Ca2RhZrO6 (P21/c) was studied in r²SCAN (remark: may be too low, without LO-TO splitting), where its highest phonon frequency equals 763 cm-1. CuAl2O4 (Fd-3m) was studied in r²SCAN (remark: has imaginary modes; may be too low, without LO-TO splitting), where its highest phonon frequency equals 772 cm-1. Y5Pt2O12 (C2/m) was studied in r²SCAN (remark: may be too low, without LO-TO splitting), where its highest phonon frequency equals 694 cm-1. Y2Si(PO4)2(P2O7) (P21212) was studied in r²SCAN, where its highest phonon frequency equals 1321 cm-1 and its highest longitudinal phonon frequency at gamma equals 1319 cm-1. MnIn2SnO6 (R3) was studied in r2SCAN+U, where its highest phonon frequency equals 640 cm-1, its highest longitudinal phonon frequency at gamma equals 632 cm-1, its mean phonon frequency equals 332 cm-1, its Debye temperature of the mean phonon frequency equals 637 K, its widest phonon gap equals 22 cm-1 and its zero point energy equals 61.7 meV/atom. K2ZnSi2O6 (C2221) was studied in r²SCAN, where its highest phonon frequency equals 1081 cm-1, its highest longitudinal phonon frequency at gamma equals 1079 cm-1, its mean phonon frequency equals 413 cm-1, its Debye temperature of the mean phonon frequency equals 791 K, its widest phonon gap equals 95 cm-1 and its zero point energy equals 76.7 meV/atom. CdBeTe2 (Pmc21) was studied in r2SCAN+rVV10, where its highest phonon frequency equals 478 cm-1, its highest longitudinal phonon frequency at gamma equals 478 cm-1, its mean phonon frequency equals 182 cm-1, its Debye temperature of the mean phonon frequency equals 348 K, its widest phonon gap equals 187 cm-1 and its zero point energy equals 33.8 meV/atom. Li3Nd3W2O12 (Ia-3d) was studied in r²SCAN, where its highest phonon frequency equals 811 cm-1, its mean phonon frequency equals 374 cm-1, its Debye temperature of the mean phonon frequency equals 717 K, its widest phonon gap equals 69 cm-1, its zero point energy equals 69.5 meV/atom and its isochoric specific heat at 298 K equals 0.368 J/(g K). Mg2TeS (R3m) was studied in r2SCAN+rVV10, where its highest phonon frequency equals 394 cm-1, its highest longitudinal phonon frequency at gamma equals 394 cm-1, its mean phonon frequency equals 199 cm-1, its Debye temperature of the mean phonon frequency equals 382 K, its widest phonon gap equals 18 cm-1 and its zero point energy equals 37.0 meV/atom. CuZn2(PO4)2 (P-1) was studied in r²SCAN, where its highest phonon frequency equals 1173 cm-1, its highest longitudinal phonon frequency at gamma equals 1160 cm-1, its mean phonon frequency equals 464 cm-1, its Debye temperature of the mean phonon frequency equals 889 K, its widest phonon gap equals 274 cm-1 and its zero point energy equals 86.2 meV/atom. Within r2SCAN+rVV10, MnInGaS4 (R3m) (remark: may be too low, without LO-TO splitting) is found to have a highest phonon frequency of 384 cm-1. Ba10TiRu4O20 (Fmm2) was studied in r²SCAN (remark: may be too low, without LO-TO splitting), where its highest phonon frequency equals 742 cm-1.